First-principles data

| Compound | Symmetry | Case | Functional | Remark | Formation energy [eV] |
|---|---|---|---|---|---|
| B5N3As2 | R3m | neutral N vacancy (site 3 of 3), 40-atom cell, from the pure elements | DFT (PBEsol) | - | 1.1 |
| ordered Ge0.5Si0.5O2 | Cmmm | neutral Ge_Si center, pure-element reservoirs, 24-atom supercell | DFT (PBE) | doubtful: it includes the strain energy of another functional's geometry | 3.2 |